Computed values

Cs2MgF4 (I4/mmm) / EOM-CCSD / mean energy of the F centre's absorption band by EOM-CCSD: 3.28 eV / photon energy of the lowest part of the F centre's band by EOM-CCSD: 3.06 eV / splitting of the F centre's band by EOM-CCSD: 0.33 eV